{"formula": "AlMo(001) surface", "sg": "No. 227", "case": "6.2 Å thick layer", "xc": "EAM (force field)", "E_surf [J/m2]": 1.64}
{"formula": "AlCrTi4N2(11-20) surface", "sg": "No. 187", "case": "4.4 Å thick layer", "xc": "DFT-LDA", "remark": "doubtful: it includes the strain energy of another functional's geometry", "E_surf [J/m2]": 2.57}